Computed values

Within HSE, RbPN2 in Fd-3m, cubic is found to have a cell volume per atom of 13.0 Å^3/atom.
ordered Hg0.5Zn0.5S0.5Se0.5 in P63mc, hexagonal was studied in r²SCAN (remark: without LO-TO splitting), where its highest optical phonon frequency at Γ equals 323 cm-1.
Within OFR2, AlGeS2 in R-3m is found to have a ΔHf of -0.60 eV per atom.
ordered In0.2Ga0.8P0.2As0.8 in R3m, rhombohedral (at 2 GPa) was studied in r²SCAN (remark: without LO-TO splitting), where its highest optical phonon frequency at Γ equals 372 cm-1.
Sn4PbSeTe4 in Cm, monoclinic was studied in optB88-vdW (remark: doubtful: it includes the strain energy of another functional's geometry), where its alloy formation enthalpy from the C2/m parent compounds Pb5SeTe4 and Sn5SeTe4 equals 2.230 meV/atom.
Within PET-OMAD-S (machine-learned potential), CGeSi4 in P3m1, trigonal is found to have a ΔHf of 0.27 eV per atom.
ScIrCo4 in F-43m, cubic was studied in r²SCAN, where its cell volume per atom equals 12.7 Å^3/atom.
Within mTASK, Cu2GaBS4 in I-4, tetragonal is found to have a conduction-band effective mass of 0.44 m_0.